With MACE-MPA-0+D3(BJ) (machine-learned potential), we obtain for silane in I-43m, No. 217 ((111)-plane biaxial strain: -2.4%, cell clamped out of plane) a strain energy E<sub>s</sub> of 1.150 meV per atom and a mean in-plane stress σ<sub>∥</sub> (positive = tensile) of -0.680 GPa.